r²SCAN predicts that ZnAg3F6 (space group P21/c) has an a-axis electron effective mass of 13 m_e.
HSE06 predicts that ReKF6 (space group R-3m) has a calculated smallest direct gap of 1.79 eV.
r²SCAN gives Ga2Zn4Ti3 (space group C2/m) an average QTAIM atomic volume of Ti of 11.7 Å^3, an average QTAIM atomic volume of Zn of 15.9 Å^3 and an average QTAIM atomic volume of Ga of 18.1 Å^3.
r²SCAN predicts that Ir2MnTi3 (space group P4/mmm) has an abs. cross section per particle volume (small sphere in water, 400–700 nm) of 8.8 μm²/μm³ and an abs. cross section per particle volume (small sphere in water, 700–1350 nm) of 3.4 μm²/μm³.
r²SCAN gives Pt2Rh3W3 (space group Pmmm) an electron occupation of the 5d subshell per tungsten atom of 4.9, a W 5d-band center vs. E_F (occupied states) of -3.46 eV, an electron occupation of the 4d subshell per rhodium atom of 8.2, a Rh 4d-band center vs. E_F (occupied states) of -3.40 eV, an electron occupation of the 5d subshell per platinum atom of 8.8 and a Pt 5d-band center vs. E_F (occupied states) of -4.64 eV.
r2SCAN+rVV10 gives C12H16ClN3O2S (space group P-1) a first-neighbor distance r(H–O) of 0.97 Å, a first-neighbor distance r(H–N) of 1.02 Å, a first-neighbor distance r(C–H) of 1.08 Å, a first-neighbor distance r(C–O) of 1.23 Å, a first-neighbor distance r(C–N) of 1.31 Å and a smallest carbon–carbon separation d_min of 1.38 Å.
r2SCAN+rVV10 gives Y4PTe3 (space group Cmmm) a DOS at the Fermi level (SOC included) of 0.40 per eV per atom.
r²SCAN gives In6Zr5Mg (space group C2/m) a product of resistivity and electron mean free path along the least favourable axis of 36.6 ×10⁻¹⁶ Ω m².
r²SCAN predicts that ZnIrNiCa2 (space group Imm2) has an unscreened Drude plasma energy of 3.93 eV, a minimum unscreened plasma energy over polarizations of 3.20 eV, a plasmonic FOM (−Re ε/Im ε) at 633 nm of 0.15, a total solar absorptance of an opaque surface of 47 %, a light transmittance τ_v of a 10 nm layer of 34 % and a mean ε2 over 800–2500 nm (interband only, no Drude term) of 26.
r2SCAN+rVV10 gives PdSO3 (space group C2/m) an electron effective mass in a direction tilted 14 degrees from the a axis of 0.78 m_e, an electron m* (∥ b) of 0.99 m_e and an effective electron mass at 14° to the ab-plane normal of 8.2 m_e.
r2SCAN+rVV10 gives Sn3S4 (space group R-3m) an electron occupation of the 5s subshell per tin atom of 1.6, a Sn 5s-band center vs. E_F (occupied states) of -6.40 eV, an electron occupation of the 5p subshell per tin atom of 1.8, an electron occupation of the 3p subshell per sulfur atom of 4.5 and a S 3p-band center vs. E_F (occupied states) of -3.78 eV.
r²SCAN predicts that Fe2Yb (space group P63/mmc) has a ⟨q_Bader⟩(Yb) of 1.17 e and a ⟨q_Bader⟩(Fe) of -0.59 e.